With B3LYP, we obtain for ScO₂ [C2/m] a computed largest energy gap near the Fermi level of 5.532 eV and a computed electronic gap between occupied and empty levels of 5.532 eV.

With mTASK, we obtain for a neutral gallium-on-antimony antisite defect in ordered In₀.₅Ga₀.₅P₀.₅Sb₀.₅ [I2₁2₁2₁] (32-atom cell) a computed largest energy gap near the Fermi level of 0.821 eV and a computed electronic gap between occupied and empty levels of 0.000 eV.

With evGW0@r2SCAN, we obtain for a neutral cesium-on-potassium antisite defect in RhKCs₂F₆ [Fm3̄m] (40-atom cell) a computed largest energy gap near the Fermi level of 6.549 eV and a computed electronic gap between occupied and empty levels of 6.549 eV.

With HSE06 hybrid DFT, we obtain for a nickel atom occupying a hafnium lattice site in cotunnite HfO₂ [Pnma] (1 in 8) a computed largest energy gap near the Fermi level of 2.735 eV and a computed electronic gap between occupied and empty levels of 2.386 eV. When undoped HfO2 (amorphous) is measured, the band gap is 5.7 eV (electron energy loss spectroscopy).

With rVV10, we obtain for a neutral selenium vacancy in Hg₂CdS₂Se [C2] (24-atom cell) a computed largest energy gap near the Fermi level of 1.000 eV and a computed electronic gap between occupied and empty levels of 1.000 eV.

Calculations on a chlorine atom occupying a selenium lattice site (site 2 of 2) in Pb₆SSe₃Te₂ [C2/m] (16.7% Cl) with TASK yield a computed largest energy gap near the Fermi level of 1.414 eV and a computed electronic gap between occupied and empty levels of 0.000 eV.

With DFT-LDA, we obtain for ordered GeS₀.₂₅Se₀.₅Te₀.₂₅ [Pm] a computed largest energy gap near the Fermi level of 0.470 eV and a computed electronic gap between occupied and empty levels of 0.470 eV.

Calculations on SnPdS₄ [C2/m] with DD-PBE0 yield a computed largest energy gap near the Fermi level of 0.919 eV and a computed electronic gap between occupied and empty levels of 0.919 eV.